Compound & Space group & System & Functional & Remark & Peak emission energy E$_{em}$ for electron capture at charge +1 (if radiative) [eV] \\
\hline
ordered Ga$_{0.875}$Al$_{0.125}$As & F-43m & Ta atom occupying a Ga lattice site, atomically ordered alloy, substitution at the 4a Wyckoff site, 4 neighbouring As atoms, average site–As distance 2.46 Å & r2SCAN with HSE06 band edges & such peaks were too low in GaN & 0.79 \\